Simulation summary

Cu2H in P-3m1 was studied in vdW-DF3-opt2, where its calculated band gap equals 0.00 eV.

Within PBEsol, ScNiC2 in P4/nmm is found to have a rise of pressure for each kelvin at fixed volume and 300 K by PBEsol of 5.24 MPa/K.